Calculated properties

According to r2SCAN, Y₄Pd₆Pt₇ (Im-3m) has a mean Bader charge on yttrium atoms of 1.84 e, a mean Bader charge on palladium atoms of -0.41 e and a mean Bader charge on platinum atoms of -0.70 e. At the r2SCAN level, MgNiRh₄Al₂ (P4/mmm) shows a mean Bader charge on magnesium atoms of 1.61 e, a mean Bader charge on nickel atoms of 0.27 e, a mean Bader charge on rhodium atoms of -1.44 e and a mean Bader charge on aluminum atoms of 1.93 e. According to r²SCAN+rVV10, (NH4)2SrFe(CN)6·2H2O (C2/c) has a mean Bader charge on strontium atoms of 1.71 e, a mean Bader charge on iron atoms of 1.04 e, a mean Bader charge on carbon atoms of 0.82 e, a mean Bader charge on oxygen atoms of -1.23 e, a mean Bader charge on nitrogen atoms of -1.45 e and a mean Bader charge on hydrogen atoms of 0.53 e. At the r2SCAN level, KLiNd2Mo4O16 (C2/c) shows a mean Bader charge on potassium atoms of 0.90 e, a mean Bader charge on lithium atoms of 0.92 e, a mean Bader charge on neodymium atoms of 2.32 e, a mean Bader charge on molybdenum atoms of 2.75 e and a mean Bader charge on oxygen atoms of -1.09 e.